Calculated properties

process e⁻ + SiF3(O2CH) → SiF3 + O2CH⁻ (dissociative attachment, gas phase) by CCSD(T)//ωB97X-D3(BJ) (remark: not checked against measurements) -> thermochemical onset at 0 K 2.02 eV
NiP3Si2 (Imm2), r2SCAN structure, axes a < c < b by HSE06 + Boltzmann transport with a constant mean free path (remark: the same calculation in r2SCAN missed its lab check; so anisotropic that a polycrystal's value can lie far from the mean) -> initial slope dρ_H/dB of the ordinary Hall resistivity for B ∥ a at 295 K (negative if electron-like) 101 ×10⁻¹⁰ m³/C, ordinary Hall coefficient for B ∥ b and ω_cτ ≪ 1 at 295 K (R_H < 0 for electrons) 7.11 ×10⁻¹⁰ m³/C, low-field ordinary Hall coefficient R_H at 295 K for B ∥ c 8.23 ×10⁻¹⁰ m³/C, ordinary ⟨R_H⟩ (295 K, B → 0, orientation average) 38.8 ×10⁻¹⁰ m³/C
gas-phase SnF(OH)2 fragmentation yielding SnF(OH) and OH by ωB97M-V//ωB97X-D3(BJ) (remark: not checked against measurements) -> bond strength (BDE, 0 K) 1.64 eV
hydroxylated α-cristobalite SiO2(101) (single silanols, 4.9 OH/nm²), Hf atom (in Cl3GeH2HfO3; bonded to O and 3 Cl, and to O of the surface) of the adsorbed product of the step Ge-O-H* + HfCl4 → Ge-O-HfCl3* + HCl (earlier: GeCl4 binds at O-H and loses Cl as HCl, then H2O replaces the grafted group's Cl with OH, releasing HCl (three times)), coverage 0.61 per nm² by PBEsol ΔSCF on r2SCAN+rVV10 geometries (remark: its lab check passed, but had no case like this; its calibration, in a metal, may not carry over; the product may have lower forms; less sure for a transition metal in a compound) -> Hf 4f7/2 binding energy (referenced to the vacuum level of the adsorbate-free surface, calibrated to one measured line) 22.70 eV
Sn_In-H complex near the amorphous Al2O3/bixbyite In2O3(001) interface, 3.7 Å into the bixbyite In2O3 from interface 1 by DFT-r2SCAN (remark: one site in one model; shallow levels aren't counted) -> lowest-energy charge state throughout the gap of In2O3 (bixbyite) 2 e
amorphous In-Ga oxide (In:Ga = 1:1), O atom (neighbours Ga at 1.88 Å (which has 5 O), Ga at 2.02 Å (5 O), In at 2.20 Å (6 O), In at 2.23 Å (5 O)), defect-free, quenched sample 2, 1 eV broadening, energy scale calibrated to ZnO's measured peak by LAK with a full core hole on r2SCAN geometries (remark: not checked against measurements; a learned potential made the glass) -> maximum cross-section σ_max of the 1st of 3 O K-edge absorption peaks 1.13 Mb, O K-edge absorption cross section at the 2nd of 3 peaks 0.98 Mb, O K-edge XANES peak cross-section (peak 3 of 3) 0.80 Mb
amorphous Si3N4, surface groups: 4.3 NH2/nm² + 4.3 NH/nm², reaction Mo(cht)(CO)3 → Mo(cht)(CO)2* + CO (Mo(cht)(CO)3 = tricarbonyl(cycloheptatriene)molybdenum) at a full inhibitor layer of acetylacetone (enol) (bound by Hacac + NH2* → C5H7O2* + NH3; 3.4 per nm²), less one molecule per cell,, 1.16 nm² cell by HSE06-D3(BJ)//r2SCAN+rVV10 (remark: not checked against measurements; from a constrained structure, not a true saddle; its edge-sharing tetrahedra may be unusually reactive; one patch of a glass that a learned potential made; the slab has a lower form) -> apparent activation energy relative to the separated reactants 2.39 eV, activation energy from the adsorbed state 3.10 eV, ΔE_TS, inhibited minus uninhibited surface, each at its best site 1.90 eV
gas-phase dissociation NbF4(NHMe)⁺ → NbF4⁺ + NHMe by ωB97M-V//ωB97X-D3(BJ) (remark: not checked against measurements; the ion is at best metastable) -> D(0 K) 2.23 eV